Simulation summary

When ordered MgSe0.5S0.5 [No. 26] is calculated with HSE06 hybrid DFT (remark: doubtful: it includes the strain energy of another functional's geometry), the enthalpy of mixing ΔH_mix from the P63mc end members MgSe and MgS is 4.734 meV per atom.